Calculated properties

## 3R beta-CuCNS (R3m), Ti substituting for Cu, 1 in 16
DFT (LDA) results
total magnetic moment per cell: 3.002 Bohr magnetons
maximum spin magnetic moment on a single atom: 1.701 Bohr magnetons

## LiInI₄O₁₂, Ge_I defect (site 2 of 2) in a sheet, substitution level 1/8
DFT (r2SCAN) results
total magnetic moment per cell: 1 Bohr magnetons
maximum spin magnetic moment on a single atom: 0.377 Bohr magnetons

## Sr₃Hf₃HO₈ (I4/mcm), middle pair
r2SCAN+rVV10 results
remark: doubtful
total magnetic moment per cell: 0.001 Bohr magnetons

## Li₄SrAs₂ (R3̄m), Si_As defect, substitution level 1/14
BLYP+D3 results
remark: doubtful
total magnetic moment per cell: 0.218 Bohr magnetons
maximum spin magnetic moment on a single atom: 0.074 Bohr magnetons

## InGa₂As₂Sb (I4̄m2), Mg_Ga defect, substitution level 1/10
r2SCAN+D3(BJ) results
remark: doubtful
total magnetic moment per cell: 0.250 Bohr magnetons
maximum spin magnetic moment on a single atom: 0.032 Bohr magnetons

## BaMg₂FeH₈ (P3̄m1), Ga_Mg defect, substitution level 1/6
DFT (LDA) results
remark: doubtful
total magnetic moment per cell: 0.004 Bohr magnetons
maximum spin magnetic moment on a single atom: 0.000 Bohr magnetons

## Ta₂VO₆ (P4₂/mnm), Sc_V defect, substitution level 1/4
DFT-PBEsol results
remark: not the ground state; doubtful: the moment doesn't fit the electron count, so bands are partly filled on this k-mesh
total magnetic moment per cell: 9.069 Bohr magnetons
maximum spin magnetic moment on a single atom: 1.907 Bohr magnetons

## orthorhombic potassium niobate, Ge_Nb defect, substitution level 1/8
DFT-PBEsol results
remark: doubtful: the moment doesn't fit the electron count, so bands are partly filled on this k-mesh
total magnetic moment per cell: 0.525 Bohr magnetons
maximum spin magnetic moment on a single atom: 0.049 Bohr magnetons

## InGa6P3As4 (R3m), neutral P-on-Ga antisite (site 4 of 6), 42-atom cell
DFT-PBEsol results
remark: doubtful: it relaxed to a cell whose proportions differ from the given one's by over 8%
total magnetic moment per cell: 0.198 Bohr magnetons
maximum spin magnetic moment on a single atom: 0.024 Bohr magnetons

## VTaO4 (P2/c), neutral O interstitial, 24-atom cell
optB88-vdW results
total magnetic moment per cell: 6 Bohr magnetons
maximum spin magnetic moment on a single atom: 1.611 Bohr magnetons

## LiNbO3 (Pm), F substituting for O (2-fold site), 1 in 18
DFT-PBEsol results
remark: doubtful
total magnetic moment per cell: 0.336 Bohr magnetons
maximum spin magnetic moment on a single atom: 0.054 Bohr magnetons

## ScAuO₃ (Cmmm), Co_Au defect (site 2 of 2), substitution level 1/6
PBEsol+SOC results
total magnetic moment per cell: 2.003 Bohr magnetons
maximum spin magnetic moment on a single atom: 1.655 Bohr magnetons
maximum absolute local orbital moment: 0.332 Bohr magnetons